* MgGa2SSe3 (P1), +1% uniaxial strain along [001]: r²SCAN strain energy 0.403 meV/atom, uniaxial stress (tension positive) 0.582 GPa
* Mg2SnSiN4 (I-4), -3% biaxial strain in the (001) plane: MACE-MPA-0+D3(BJ) (machine-learned potential) strain energy 11.12 meV/atom, mean in-plane stress (negative in compression) -4.913 GPa
* ordered Sn0.5Ge0.5Se (C2/m, no. 12), +2% strain along [0001], no Poisson relaxation: PBEsol strain energy 2.589 meV/atom, uniaxial stress (tension positive) 1.867 GPa
* Hg5S3Se2 (Cm), +0.8% uniaxial strain along [010]: PBEsol strain energy 0.218 meV/atom, uniaxial stress (tension positive) 0.341 GPa
* CdHgSeTe (Pmm2), +2% biaxial strain in the (010) plane: r²SCAN strain energy 5.092 meV/atom, mean in-plane stress (negative in compression) 1.324 GPa
* In4N3P (Cm, no. 8), ε_biax = +2.4% in the (001) plane, all other strains zero: PBEsol strain energy 13.67 meV/atom, mean in-plane stress (negative in compression) 5.274 GPa
* AuCs3Ge4 (Pmmn, no. 59), ε_biax = +2.4% in the (001) plane, all other strains zero: MACE-MPA-0+D3(BJ) (machine-learned potential) strain energy 5.165 meV/atom, mean in-plane stress (negative in compression) 0.882 GPa
* GeSiC (I-4m2), +3% biaxial strain in the (001) plane, other dimensions held: GFN1-xTB (tight binding) strain energy 24.10 meV/atom, mean in-plane stress (negative in compression) 8.115 GPa
* Mg2SiGeO6 (P1, no. 1), under uniaxial strain of -1.5% in the [001] direction: rigid-ion Morse (force field) (remark: doubtful: it relaxed to a cell whose proportions differ from the given one's by over 8%) strain energy 1.100 meV/atom, uniaxial stress (tension positive) -2.217 GPa
* Zn2Au2Ba3P4 (P-3m1, no. 164), -3% biaxial strain parallel to (0001): r²SCAN (remark: doubtful) strain energy 18.86 meV/atom
* PuNi5 (P6/mmm), +1% biaxial strain in the (0001) plane: r²SCAN (remark: doubtful) strain energy 2.282 meV/atom, mean in-plane stress (negative in compression) 2.867 GPa
* InCo2MnN (P4/mmm, no. 123), under uniaxial strain of -0.8% in the [001] direction: MACE-MPA-0 (machine-learned potential) strain energy 0.568 meV/atom, uniaxial stress (tension positive) -1.925 GPa